Calculated properties

Ba3Mg2Cu2Sb4 (barium magnesium copper antimonide) [P-3m1], neutral Ba-site vacancy (9-fold site), 44-atom cell, from the pure elements / MACE-MPA-0 (machine-learned potential) / energy of formation: 3.33 eV